## SnRhLa (10-10) (No. 189), 12.8-Å-thick slab
HSE06 results
calculated band-gap energy: 0.00 eV
observed: bulk SnRhLa (ZrNiAl type, P-62m): band gap = 0 eV (a metal, no gap)

## In3NiRh2 (No. 164)
HSE06 results
N(E) within ~0.4 eV of EF: 0.405 states/eV per atom

## V3C (No. 59), neutral C_{i}, calculated in a cell of 32 atoms
r²SCAN+D3(BJ)-ATM results
N(E) within ~0.4 eV of EF: 0.564 states/eV per atom

## Ti5TaC5 (P-1), neutral C vacancy (site 3 of 3), 33-atom cell, from the pure elements
r²SCAN+rVV10+SOC results
remark: doubtful: it includes the strain energy of another functional's geometry
formation enthalpy: 1.45 eV

## Ag6TiZr2Hf3 (No. 35)
r2SCAN results
enthalpy of formation: -0.09 eV atom⁻¹

## VTi5C3N3 (No. 6)
mBEEF results
N(E) within ~0.4 eV of EF: 0.375 states/eV per atom

## TlRbI2 (No. 160), Pb_{Tl}, 1 of 7 replaced
PET-OMat-S (machine-learned potential) results
energy of substitution: 1.04 eV

## Ga3AlAs3Sb (No. 8)
r2SCAN results
conduction-band effective mass: 0.08 m0

## Al2Ga4N5P (No. 8), neutral v_{Ga} (site 1 of 4), calculated in a cell of 36 atoms
PBEsol results
remark: doubtful
total spin moment ms of the cell: 1 μB

## Au3Rh2Y3 (10-10) (No. 189), 6.2-Å-thick slab
HISS results
remark: doubtful: it includes the strain energy of another functional's geometry
surface energy γ: 1.56 J m⁻²

## Sc3P2Bi (P63/mmc)
OFR2 results
N(E) within ~0.4 eV of EF: 0.377 states/eV per atom

## Sn5SSe4 (No. 139)
PBEsol results
unit-cell parameter a: 4.176 Å
lattice parameter c: 29.53 Å
ρ_calc: 6.074 g/cm3
average nearest-neighbor distance: 2.923 Å
minimum nearest-neighbour distance: 2.867 Å

## ZnK4Sb2 (11-20) (No. 166), 11.9-Å-thick slab
PBEsol results
surface energy γ: 0.26 J m⁻²

## GaY8Se4S3 (No. 166), Br_{Se} (site 2 of 2), 1 of 8 replaced
HSE06 results
N(E) within ~0.4 eV of EF: 0.297 states/eV per atom

## hafnium triselenide (No. 11), 2D sheet, 1 monolayer
mBEEF results
ionization energy: 5.79 eV

## NbRuIr2 (P4/mmm), neutral Ir vacancy, 32-atom cell
SOGGA results
N(E) within ~0.4 eV of EF: 0.766 states/eV per atom